Calculations on BaMg7Al5 (Imm2, #44) with r²SCAN yield an absorption cross section per unit volume of a small sphere in water from 400 to 700 nm of 9.4 μm²/μm³ and an absorption cross section per unit volume of a small sphere in water from 700 to 1350 nm of 2.4 μm²/μm³.

Calculations on Sr3Pt2P3 (Cmcm, #63) with r²SCAN yield an absorption cross section per unit volume of a small sphere in water from 400 to 700 nm of 14 μm²/μm³ and an absorption cross section per unit volume of a small sphere in water from 700 to 1350 nm of 7.0 μm²/μm³.

Calculations on Sr2Pt4ZnGe3 (P-4m2) with r²SCAN yield an absorption cross section per unit volume of a small sphere in water from 400 to 700 nm of 25 μm²/μm³ and an absorption cross section per unit volume of a small sphere in water from 700 to 1350 nm of 6.7 μm²/μm³.

Calculations on Zr4InC2Sb (P-6m2, #187) with r²SCAN yield an absorption cross section per unit volume of a small sphere in water from 400 to 700 nm of 18 μm²/μm³ and an absorption cross section per unit volume of a small sphere in water from 700 to 1350 nm of 5.4 μm²/μm³.

Calculations on V2MoAl (P4/mmm) with r²SCAN yield an absorption cross section per unit volume of a small sphere in water from 400 to 700 nm of 10 μm²/μm³ and an absorption cross section per unit volume of a small sphere in water from 700 to 1350 nm of 2.7 μm²/μm³.

With r²SCAN+rVV10, we obtain for Y6InSi2Se3 (C2/m, #12) an absorption cross section per unit volume of a small sphere in water from 400 to 700 nm of 20 μm²/μm³ and an absorption cross section per unit volume of a small sphere in water from 700 to 1350 nm of 8.9 μm²/μm³.

Calculations on Y6Ni2Zn (Immm, #71) with r²SCAN yield an absorption cross section per unit volume of a small sphere in water from 400 to 700 nm of 19 μm²/μm³ and an absorption cross section per unit volume of a small sphere in water from 700 to 1350 nm of 5.3 μm²/μm³.

Calculations on ZnGa8Al5 (I-4, #82) with r²SCAN yield an absorption cross section per unit volume of a small sphere in water from 400 to 700 nm of 4.9 μm²/μm³ and an absorption cross section per unit volume of a small sphere in water from 700 to 1350 nm of 1.5 μm²/μm³.

Calculations on SrCa2Ga2 (P4/mbm, #127) with r²SCAN yield an absorption cross section per unit volume of a small sphere in water from 400 to 700 nm of 37 μm²/μm³ and an absorption cross section per unit volume of a small sphere in water from 700 to 1350 nm of 5.7 μm²/μm³.

With r²SCAN, we obtain for Cs2YHg3F12 (R-3m, #166) an absorption cross section per unit volume of a small sphere in water from 400 to 700 nm of 3.3 μm²/μm³ and an absorption cross section per unit volume of a small sphere in water from 700 to 1350 nm of 5.5 μm²/μm³.

Calculations on MgZrPt4Zn2 (P4/mmm, #123) with r²SCAN yield an absorption cross section per unit volume of a small sphere in water from 400 to 700 nm of 16 μm²/μm³ and an absorption cross section per unit volume of a small sphere in water from 700 to 1350 nm of 5.7 μm²/μm³.

Calculations on NiCu4Zn4 (I4/mmm, #139) with r²SCAN yield an absorption cross section per unit volume of a small sphere in water from 400 to 700 nm of 22 μm²/μm³ and an absorption cross section per unit volume of a small sphere in water from 700 to 1350 nm of 3.1 μm²/μm³.

With r²SCAN+rVV10, we obtain for InTe (Fm-3m, #225) an absorption cross section per unit volume of a small sphere in water from 400 to 700 nm of 10 μm²/μm³ and an absorption cross section per unit volume of a small sphere in water from 700 to 1350 nm of 16 μm²/μm³.

Calculations on ScGeTe (P4/nmm, #129) with r²SCAN yield an absorption cross section per unit volume of a small sphere in water from 400 to 700 nm of 16 μm²/μm³ and an absorption cross section per unit volume of a small sphere in water from 700 to 1350 nm of 7.7 μm²/μm³.

Calculations on Mg3Pd4 (R-3, #148) with r²SCAN yield an absorption cross section per unit volume of a small sphere in water from 400 to 700 nm of 25 μm²/μm³ and an absorption cross section per unit volume of a small sphere in water from 700 to 1350 nm of 4.8 μm²/μm³.

With r²SCAN, we obtain for Ca3AgAu3 (Imm2, #44) an absorption cross section per unit volume of a small sphere in water from 400 to 700 nm of 33 μm²/μm³ and an absorption cross section per unit volume of a small sphere in water from 700 to 1350 nm of 7.5 μm²/μm³.

Calculations on Y3RuRh2 (P4/mmm, #123) with r²SCAN yield an absorption cross section per unit volume of a small sphere in water from 400 to 700 nm of 21 μm²/μm³ and an absorption cross section per unit volume of a small sphere in water from 700 to 1350 nm of 6.5 μm²/μm³.

With r²SCAN, we obtain for NbPd5Zn (P4/mmm, #123) an absorption cross section per unit volume of a small sphere in water from 400 to 700 nm of 7.5 μm²/μm³ and an absorption cross section per unit volume of a small sphere in water from 700 to 1350 nm of 2.2 μm²/μm³.

With r²SCAN, we obtain for YSi (Pnma, #62) an absorption cross section per unit volume of a small sphere in water from 400 to 700 nm of 13 μm²/μm³ and an absorption cross section per unit volume of a small sphere in water from 700 to 1350 nm of 6.8 μm²/μm³.

Calculations on CaAuZn2 (Cmcm, #63) with r²SCAN yield an absorption cross section per unit volume of a small sphere in water from 400 to 700 nm of 24 μm²/μm³ and an absorption cross section per unit volume of a small sphere in water from 700 to 1350 nm of 3.0 μm²/μm³.

With r²SCAN, we obtain for Pd3S8 (R-3, #148) an absorption cross section per unit volume of a small sphere in water from 400 to 700 nm of 28 μm²/μm³ and an absorption cross section per unit volume of a small sphere in water from 700 to 1350 nm of 8.9 μm²/μm³.

With r²SCAN, we obtain for Zr2CuSi2 (C2/m, #12) an absorption cross section per unit volume of a small sphere in water from 400 to 700 nm of 13 μm²/μm³ and an absorption cross section per unit volume of a small sphere in water from 700 to 1350 nm of 4.9 μm²/μm³.

Calculations on Ti2Ir5Ge (Pbam, #55) with r²SCAN yield an absorption cross section per unit volume of a small sphere in water from 400 to 700 nm of 5.5 μm²/μm³ and an absorption cross section per unit volume of a small sphere in water from 700 to 1350 nm of 2.4 μm²/μm³.

Calculations on Sc2AsTe (P63/mmc) with r²SCAN yield an absorption cross section per unit volume of a small sphere in water from 400 to 700 nm of 13 μm²/μm³ and an absorption cross section per unit volume of a small sphere in water from 700 to 1350 nm of 7.5 μm²/μm³.

Calculations on CoGe2 (C2/m, #12) with r²SCAN yield an absorption cross section per unit volume of a small sphere in water from 400 to 700 nm of 8.4 μm²/μm³ and an absorption cross section per unit volume of a small sphere in water from 700 to 1350 nm of 4.1 μm²/μm³.

Calculations on Ca2GaN (Cmcm, #63) with r²SCAN yield an absorption cross section per unit volume of a small sphere in water from 400 to 700 nm of 21 μm²/μm³ and an absorption cross section per unit volume of a small sphere in water from 700 to 1350 nm of 6.5 μm²/μm³.

With r²SCAN, we obtain for Sc4Co3Ga (P4/mmm) an absorption cross section per unit volume of a small sphere in water from 400 to 700 nm of 12 μm²/μm³ and an absorption cross section per unit volume of a small sphere in water from 700 to 1350 nm of 9.0 μm²/μm³.

Calculations on LiAg2ZnCl6 (P1, #1) with r²SCAN yield an absorption cross section per unit volume of a small sphere in water from 400 to 700 nm of 7.4 μm²/μm³ and an absorption cross section per unit volume of a small sphere in water from 700 to 1350 nm of 5.4 μm²/μm³.

With r²SCAN, we obtain for KNi2S2 (I4/mmm, #139) an absorption cross section per unit volume of a small sphere in water from 400 to 700 nm of 21 μm²/μm³ and an absorption cross section per unit volume of a small sphere in water from 700 to 1350 nm of 7.2 μm²/μm³.

Calculations on Ag4Zn (C2/m) with r²SCAN yield an absorption cross section per unit volume of a small sphere in water from 400 to 700 nm of 35 μm²/μm³ and an absorption cross section per unit volume of a small sphere in water from 700 to 1350 nm of 0.77 μm²/μm³.

Calculations on MoRh3Zn2 (P4/mmm) with r²SCAN yield an absorption cross section per unit volume of a small sphere in water from 400 to 700 nm of 12 μm²/μm³ and an absorption cross section per unit volume of a small sphere in water from 700 to 1350 nm of 4.1 μm²/μm³.

With r²SCAN, we obtain for La2PdGe3 (Imm2) an absorption cross section per unit volume of a small sphere in water from 400 to 700 nm of 14 μm²/μm³ and an absorption cross section per unit volume of a small sphere in water from 700 to 1350 nm of 6.1 μm²/μm³.